Within r²SCAN, Hf migration by the vacancy mechanism in Ta2C (space group P-3m1) (on Ta's site, paired with a vacancy of Ta) is found to have a local magnetic moment on Hf in the transition state of 0 μB, a relaxation volume ΔV_rel at the transition state of -0.1 Å^3, a closest Hf-C contact in the saddle-point configuration of 2.21 Å and a closest Hf-Ta contact in the saddle-point configuration of 2.79 Å.